Computed values

Sn$_{4}$S$_{5}$Se$_{3}$ (space group Cm) was studied in PBEsol, where its CBM effective mass equals 0.36 m₀.

lithium bismuthide (Li$_{3}$Bi) (space group P6$_{3}$/mmc) was studied in PW91, where its CBM effective mass equals 0.28 m₀.

aluminum tantalate (AlTaO$_{4}$) (space group I-4m2) was studied in PBEsol (remark: doubtful), where its CBM effective mass equals 0.55 m₀.

Within LAK, BaSrZr$_{2}$O$_{6}$ (space group P4/mmm) is found to have a CBM effective mass of 0.54 m₀.

AlB$_{3}$N$_{2}$P$_{2}$ (space group P3m1) was studied in GLLB-SC (remark: doubtful: the gap is so narrow that the bands may be inverted), where its CBM effective mass equals 0.04 m₀.

Within LDA, germanium carbide (GeC) (space group P3m1) ((0001) biaxial strain, ε = -3%) is found to have a CBM effective mass of 0.66 m₀.

Within r2SCAN, LuCuSSe (space group I4$_{1}$md) is found to have a CBM effective mass of 0.92 m₀.

HfSnS$_{4}$ (space group P-3m1) (+0.8% strain applied along the [11-20] axis) was studied in r2SCAN+D3(BJ) (remark: doubtful), where its CBM effective mass equals 0.47 m₀.

Ca$_{2}$ZnO$_{3}$ (space group P-6m2) was studied in r2SCAN, where its CBM effective mass equals 0.36 m₀.

Cd$_{2}$HgZnS$_{4}$ (space group P3m1) ((0001) biaxial strain, ε = +0.8%) was studied in r2SCAN, where its CBM effective mass equals 0.13 m₀.

Within PBEsol, Hf$_{5}$SiN$_{8}$ (space group F-43m) is found to have a CBM effective mass of 0.27 m₀.

Mg2Zn3Se5 (space group R3m) was studied in LAK, where its CBM effective mass equals 0.17 m₀.

WMoS2Se2 (space group P-6m2) (-1% uniaxial strain along [1-100]) was studied in GFN1-xTB (tight binding) (remark: doubtful: it relaxed to a cell whose proportions differ from the given one's by over 8%), where its CBM effective mass equals 0.84 m₀.

Within PBEsol+D3(BJ), MgZn$_{4}$O$_{5}$ (space group R3m) is found to have a CBM effective mass of 0.17 m₀.

SrAl$_{2}$ZrO$_{6}$ (space group Imm2) ((001) biaxial strain, ε = +1.6%) was studied in RPBE, where its CBM effective mass equals 1.28 m₀.

Ti$_{5}$SiN$_{8}$ (space group I-4) (+2% strain applied along the [100] axis) was studied in PBE, where its CBM effective mass equals 1.31 m₀.